Calculated properties

A-type lanthanum sesquioxide, F_O-Ge_La complex, charge -1, spin 1/2, on the O site with 4 La at a mean 2.39 Å, about C1 symmetry, nucleus: La with 7 O at 2.34 to 3.10 Å, 3.72 Å from the atom with the most spin | DD-PBE0 on HSE06 geometries (remark: this charge is never the stable one; the isotropic part lacks core polarization) | ¹³⁹La Fermi contact hyperfine coupling: 9.85 MHz | b(¹³⁹La) (A∥ = a_iso + 2b): 3.20 MHz